Crystal, Space group, Case, Theory, Remark, Calculated Eg [eV]
SnCdPAs, I2_12_12_1, -1% equibiaxial strain in (100), HISS, -, 1.18
La6As2SbP3, C2/m, -, LAK, -, 0.00
LiK2As, R3m, same cell size and shape as K2LiP, DFT (r2SCAN), doubtful: two programs disagree under PBEsol, 0.80
CO2-I, -, under 6 GPa pressure, DD-RSH-CAM, -, 12.43
TaAlSr2O6, R-3, -, DFT-PBEsol, -, 3.67
Hg6SSe2Te3, P3m1, on the lattice of Cd6SSe2Te3, hybrid DFT (HSE06), -, 0.00
BeMgGe2AsP3, P1, -, hybrid DFT (HSE06), -, 1.69
NiPtMo2, P4/mmm, -, hybrid DFT (HSE06), -, 0.00